DFT results

| formula | symmetry | experiment | method | result |
|---|---|---|---|---|
| 1T-ZrS$_{2}$ | P$\bar{3}$m1, no. 164 | density = 3.82 g/cm³ (pycnometry), cohesive energy = 5.98 eV per atom (heats of formation) | r2SCAN | crystal density 3.58 g/cm^3; energy above the lowest-energy combination of other phases -62 meV/atom; cohesion energy 5.66 eV/atom |
| InI3 | R-3 | InI3 (P21/c): cohesive energy = 2.06 eV per atom (heats of formation); InI3 (monoclinic, P21/c): density = 4.69 g/cm³ (298 K) | r2SCAN+rVV10 | crystal density 5.28 g/cm^3; energy above the lowest-energy combination of other phases -131 meV/atom; cohesion energy 2.37 eV/atom |
| Mo2O6·H2O | Cc | - | r2SCAN | crystal density 3.72 g/cm^3; energy above the lowest-energy combination of other phases 46 meV/atom; cohesion energy 5.00 eV/atom |
| ordered K$_{0.5}$Li$_{1.5}$O | I4/mmm, no. 139 | - | PBE | crystal density 2.11 g/cm^3; energy above the lowest-energy combination of other phases 141 meV/atom; cohesion energy 3.48 eV/atom |
| Mg$_{4}$Al$_{4}$Si$_{3}$ | Immm, no. 71 | - | r2SCAN | crystal density 2.41 g/cm^3; energy above the lowest-energy combination of other phases 235 meV/atom; cohesion energy 3.08 eV/atom; electronic density of states at the Fermi level N(E$_{F}$) 0.36 per eV per atom |
| AgTaF$_{6}$ | R$\bar{3}$, no. 148 | - | r2SCAN | crystal density 5.17 g/cm^3; cohesion energy 4.97 eV/atom |
| KNa$_{2}$PO$_{4}$ | I$\bar{4}$2m, no. 121 | - | r2SCAN+rVV10 | crystal density 2.75 g/cm^3; energy above the lowest-energy combination of other phases -2 meV/atom; cohesion energy 4.68 eV/atom |
| rhombohedral YOCl | - | - | r2SCAN | crystal density 3.90 g/cm^3; energy above the lowest-energy combination of other phases -101 meV/atom; cohesion energy 6.19 eV/atom |
| Li2UO4 | R-3m | - | r2SCAN+U | crystal density 6.60 g/cm^3; energy above the lowest-energy combination of other phases 165 meV/atom |
| Mg₂Rh₅ZnB₂ | P4/mbm, no. 127 | - | r2SCAN | crystal density 8.54 g/cm^3; energy above the lowest-energy combination of other phases -74 meV/atom; cohesion energy 5.08 eV/atom; electronic density of states at the Fermi level N(E$_{F}$) 0.30 per eV per atom |
| CsBH$_{4}$ | F$\bar{4}$3m, no. 216 | CsBH4 (cubic, Fm-3m): density = 2.404 g/cm³ | r2SCAN | crystal density 2.49 g/cm^3; energy above the lowest-energy combination of other phases -121 meV/atom; cohesion energy 3.16 eV/atom |
| hexagonal HgO | - | density = 11.14 g/cm³ (trigonal) | optB86b-vdW | crystal density 10.72 g/cm^3 |